Simulation summary

PET-OMAD-S (machine-learned potential) gives Pt2AsP3 (P2_1) a Debye temperature from elastic wave velocities of 412.1 K.

HISS predicts that LiYSSe (R3m) has a Debye temperature from elastic wave velocities of 304.7 K.

PBEsol predicts that Ga2Al2PSb3 (R3m) has a Debye temperature from elastic wave velocities of 287.2 K.

PET-OMAD-S (machine-learned potential) predicts that Ga3PAsSb (C222_1) has a Debye temperature from elastic wave velocities of 309.9 K.